DFT results

- anatase hafnia: r2SCAN meta-GGA bulk modulus 195 GPa; vs experimental value: HfO2 (PbCl2 type, Pnma): bulk modulus 340 GPa
- trigonal Re₂SeTe₃ in #156: DFT (PBEsol) (remark: doubtful) magnetic moment 0.13 μB per atom